Calculated properties

We ran ωB97M-V//ωB97X-D3(BJ) on CF3CHO⁻(g) → CF2CHO(g) + F⁻(g) (parent molecule: trifluoroacetaldehyde) (remark: not checked against measurements) and found that its energy of dissociation at 0 K is 1.97 eV.

We ran rev-vdW-DF2 on Al(CH3)Cl* → AlCl* + CH3* on Ni(111) (remark: this method missed its lab check) and found that its activation energy from the adsorbed reactant is 0.35 eV.

We ran HSE06 on an interstitial molybdenum atom in monoclinic zirconium oxide (P2_1/c) and found that its d_NN(Mo–O) at q = +6 is 1.82 angstrom, its d_NN(Mo–O) at q = +5 is 1.87 angstrom, its d_NN(Mo–O) at q = +4 is 1.96 angstrom, its d_NN(Mo–O) at q = +3 is 2.03 angstrom, its d_NN(Mo–O) at q = +2 is 2.05 angstrom and its d_NN(Mo–O) at q = +1 is 2.09 angstrom.

When an O atom (bonded to 1 In and 3 Zn; 3.83 Å from the defect) at an O vacancy (charge +2; the missing O was bonded to 1 In and 3 Zn; nearest metals Zn at 2.0 Å, Zn at 2.3 Å, In at 2.6 Å, Zn at 2.7 Å and Zn at 3.3 Å) in amorphous In-Zn oxide (In:Zn = 1:3) is calculated with r²SCAN (remark: such values missed their lab check; a learned potential made the glass), the C_Q (e²qQ/h) of ¹⁷O is -1.05 MHz and the asymmetry η_Q of the quadrupole coupling tensor is 0.88.